{"formula": "V3O7 (trivanadium heptaoxide)", "sg": "R3m", "xc": "r2SCAN+U", "ΔHf [eV/atom]": -2.27, "experiment": "V3O7 (C2/c): formation enthalpy = -2327.9 kJ/mol (298 K)"}
{"formula": "W5SiB2", "sg": "I4/mcm", "xc": "DFT-r2SCAN", "ΔHf [eV/atom]": -0.27}
{"formula": "Na2CaTa2Nb2O8", "sg": "Amm2", "xc": "DFT-r2SCAN", "ΔHf [eV/atom]": -2.65}
{"formula": "Ag2MgF8", "sg": "P4/mcc", "xc": "DFT-r2SCAN", "ΔHf [eV/atom]": -1.87}